amorphous InGaZnO₄ (a-InGaZnO₄), Ga atom (bonded to 4 O; 2.81 Å from the defect) at interstitial H (charge -1; as a hydroxyl; nearest metals Zn at 2.6 Å, Ga at 2.7 Å, In at 2.7 Å, Zn at 2.8 Å and Ga at 2.8 Å) by r2SCAN (remark: not checked against measurements; a learned potential made the glass; metals trap two of the electrons, and in HSE06 such forms are almost never as stable as charge +1; without the cell's charged background, about 0.2 eV higher per unit of positive charge; with the core hole its sign may differ) -> Ga 1s binding energy shift in the initial-state approximation, relative to the Ga mean in the pristine film -0.10 eV, Ga 1s binding energy shift in the initial-state approximation, relative to the same atom without the defect -0.21 eV
amorphous In-Ga-Zn oxide (In:Ga:Zn = 2:2:1), Ga atom (bonded to 4 O; 3.59 Å from the defect) at interstitial H (charge -1; as a hydroxyl; nearest metals Zn at 2.4 Å, Ga at 2.5 Å, In at 2.5 Å, In at 3.0 Å and Ga at 3.2 Å) by r2SCAN (remark: not checked against measurements; a learned potential made the glass; it may ionize in a larger cell; metals trap two of the electrons, and in HSE06 such forms are almost never as stable as charge +1; without the cell's charged background, about 0.2 eV higher per unit of positive charge; with the core hole its sign may differ) -> Ga 1s binding energy shift in the initial-state approximation, relative to the Ga mean in the pristine film -0.16 eV, Ga 1s binding energy shift in the initial-state approximation, relative to the same atom without the defect 0.00 eV
amorphous gallium zinc oxide with an atomic Ga:Zn ratio of 1:1, Ga atom (bonded to 5 O; to 4 O without the defect; 3.72 Å from the defect) at interstitial H (charge -1; as H on metal; nearest metals Zn at 1.6 Å, Ga at 2.2 Å, Ga at 2.4 Å, Ga at 2.9 Å and Ga at 3.0 Å) by r2SCAN (remark: not checked against measurements; a learned potential made the glass; usually not the lowest form at this charge; without the cell's charged background, about 0.2 eV higher per unit of positive charge; with the core hole its sign may differ) -> Ga 1s binding energy shift in the initial-state approximation, relative to the Ga mean in the pristine film -0.22 eV, Ga 1s binding energy shift in the initial-state approximation, relative to the same atom without the defect -0.14 eV
amorphous Ga₂O₃ (a-Ga₂O₃), Ga atom (bonded to 5 O; 2.94 Å from the defect) at an O vacancy holding one H (charge -1; as H on metal; the missing O was bonded to 3 Ga; nearest metals Ga at 1.5 Å, Ga at 1.7 Å, Ga at 2.2 Å, Ga at 2.9 Å and Ga at 3.4 Å) by r2SCAN (remark: not checked against measurements; a learned potential made the glass; metals trap two of the electrons, and in HSE06 such forms are almost never as stable as charge +1; includes a lasting rearrangement of the glass; without the cell's charged background, about 0.2 eV higher per unit of positive charge; with the core hole its sign may differ) -> Ga 1s binding energy shift in the initial-state approximation, relative to the Ga mean in the pristine film -0.04 eV, Ga 1s binding energy shift in the initial-state approximation, relative to the same atom without the defect -0.02 eV